amorphous Ga2O3 (a-Ga2O3), O atom (bonded to 3 Ga; 3.59 Å from the defect) at an O vacancy holding one H (charge +1; as H on metal; the missing O was bonded to 3 Ga; nearest metals Ga at 1.7 Å, Ga at 1.9 Å, Ga at 2.5 Å, Ga at 3.1 Å and Ga at 3.5 Å) / r²SCAN (remark: such values missed their lab check; a learned potential made the glass) / quadrupole coupling C_Q of ¹⁷O 5.80 MHz / field-gradient asymmetry η 0.32
amorphous oxide of In and Ga in the atomic ratio 3:1, O atom (bonded to 3 In and 1 Ga; 3.80 Å from the defect) at an O vacancy (charge 0; the missing O was bonded to 3 In; nearest metals In at 1.7 Å, In at 2.0 Å, In at 2.1 Å, In at 3.7 Å and In at 3.7 Å) / LAK on r²SCAN geometries (remark: such values missed their lab check; a learned potential made the glass; the structure isn't a minimum in HSE06; it may ionize in a larger cell) / quadrupole coupling C_Q of ¹⁷O 2.40 MHz
a-In–Ga–Zn–O with cation ratio In:Ga:Zn = 2:2:1, O atom (bonded to 3 In and 1 Ga at 1.94 to 2.36 Å), defect-free quenched configuration #1 / r²SCAN (remark: such values missed their lab check; a learned potential made the glass) / quadrupole coupling C_Q of ¹⁷O 2.89 MHz / field-gradient asymmetry η 0.46
a-In–Ga–Zn–O with cation ratio In:Ga:Zn = 3:1:2, O atom (bonded to 3 In and 1 Zn; 2.41 Å from the defect) at an O vacancy (charge +2; the missing O was bonded to 2 In and 1 Zn; nearest metals Zn at 2.0 Å, In at 2.3 Å, In at 2.6 Å, Ga at 3.2 Å and Zn at 3.3 Å) / r²SCAN (remark: such values missed their lab check; a learned potential made the glass) / quadrupole coupling C_Q of ¹⁷O 2.95 MHz / field-gradient asymmetry η 0.61
amorphous oxide of Ga and Zn in the atomic ratio 1:1, O atom (bonded to 1 Ga and 2 Zn at 1.85 to 1.94 Å), defect-free quenched configuration #2 / r²SCAN with semicore states (remark: such values missed their lab check; a learned potential made the glass) / quadrupole coupling C_Q of ¹⁷O 5.16 MHz
a-InGaZnO4 obtained at a quenching rate of 270 K ps⁻¹, O atom (bonded to 4 Zn; 3.56 Å from the defect) at interstitial H (charge +1; as a hydroxyl; nearest metals Ga at 2.5 Å, Ga at 2.6 Å, Ga at 2.7 Å, In at 2.8 Å and Zn at 2.8 Å) / HSE06 on r²SCAN geometries (remark: such values missed their lab check; a learned potential made the glass) / quadrupole coupling C_Q of ¹⁷O -0.81 MHz
amorphous In-Ga oxide (In:Ga = 1:5), O atom (bonded to 3 Ga; to 1 In and 2 Ga without the defect; 2.43 Å from the defect) at interstitial H (charge -1; as H on metal; nearest metals Ga at 1.7 Å, In at 2.0 Å, Ga at 3.1 Å, Ga at 3.2 Å and Ga at 3.2 Å) / LAK on r²SCAN geometries (remark: such values missed their lab check; a learned potential made the glass; usually not the lowest form at this charge; includes a lasting rearrangement of the glass) / quadrupole coupling C_Q of ¹⁷O 4.52 MHz
amorphous oxide of In and Zn in the atomic ratio 1:3, O atom (bonded to 3 In and 1 Zn; 3.65 Å from the defect) at an O vacancy (charge 0; the missing O was bonded to 1 In and 3 Zn; nearest metals Zn at 1.8 Å, Zn at 1.8 Å, Zn at 1.8 Å, In at 2.2 Å and Zn at 3.1 Å) / r²SCAN (remark: such values missed their lab check; a learned potential made the glass; includes a lasting rearrangement of the glass) / quadrupole coupling C_Q of ¹⁷O -1.86 MHz / field-gradient asymmetry η 0.72